cubic BaTiO3 (space group Pm-3m) / PBEsol (remark: doubtful) / lowest Γ-point phonon frequency excluding acoustic modes (imaginary reported as negative): -176.8 cm^-1
Zr6CAs (space group #148) / PBEsol / lowest Γ-point phonon frequency excluding acoustic modes (imaginary reported as negative): 61.30 cm^-1